Simulation summary

SbAl₂NP₂ [I4̄m2] | PET-OMAD-S (machine-learned potential) (remark: without LO-TO splitting) | top optical phonon: 523 cm-1
chromium niobium carbide (CrNbC₂) [R3̄m] | SevenNet-0 (machine-learned potential) (remark: without LO-TO splitting) | top optical phonon: 659 cm-1
Mg₂H₂O₃, 2D slab | PET-OMat-S+D3(BJ) (machine-learned potential) (remark: without LO-TO splitting) | top optical phonon: 3855 cm-1
copper aluminum fluoride (CuAlF₄) [Cmmm], at 2 GPa | PBE+D3(BJ) (remark: without LO-TO splitting) | top optical phonon: 658 cm-1
WSSe, sheet, +2.4% biaxial strain in its plane | GFN1-xTB (tight binding) (remark: without LO-TO splitting) | top optical phonon: 410 cm-1
MoAl2 [P4/mmm], +1.5% biaxial strain in the (001) plane, other dimensions held | r2SCAN meta-GGA (remark: without LO-TO splitting) | top optical phonon: 357 cm-1
Al4Se3S [P3m1] | PBE+D3(BJ) (remark: without LO-TO splitting) | top optical phonon: 471 cm-1
barium indium arsenide (BaInAs) [P6₃/mmc] | PET-OMAD-S (machine-learned potential) (remark: without LO-TO splitting) | top optical phonon: 163 cm-1
ordered W₀.₅Mo₀.₅O₃ [P4mm] | PET-OMAD-S (machine-learned potential) (remark: without LO-TO splitting) | top optical phonon: 997 cm-1
lutetium cobalt titanium oxide (Lu₂CoTiO₆) [Fm3̄m] | PET-OMat-S (machine-learned potential) (remark: without LO-TO splitting) | top optical phonon: 828 cm-1
Y-Hg compound YHg [Pm3̄m], -2% biaxial strain in the (001) plane | PET-OMat-S (machine-learned potential) (remark: without LO-TO splitting) | top optical phonon: 95 cm-1
vanadium ruthenium silicide (VRuSi) [P6̄2m] | PET-OMat-S (machine-learned potential) (remark: without LO-TO splitting) | top optical phonon: 472 cm-1
ordered Cs₀.₅K₀.₅Br [P3̄m1], +1.5% biaxial strain in the (0001) plane | GGA-PBEsol (remark: without LO-TO splitting) | top optical phonon: 120 cm-1
HgMg₃S₂Se₂ [P3m1] | r²SCAN+D3(BJ) (remark: without LO-TO splitting) | top optical phonon: 375 cm-1
CaMnSe3 [I4/m] | SevenNet-l3i5 (machine-learned potential) (remark: not the ground state; doubtful: it relaxed to a cell whose proportions differ from the given one's by over 8%; without LO-TO splitting) | top optical phonon: 266 cm-1
Hf3NbO8 [Amm2] | SevenNet-0 (machine-learned potential) (remark: without LO-TO splitting) | top optical phonon: 622 cm-1